Simulation summary

SevenNet-0 (machine-learned potential) run on MgLaNi2Zn2 in P-3m1 finished: bulk modulus = 74 GPa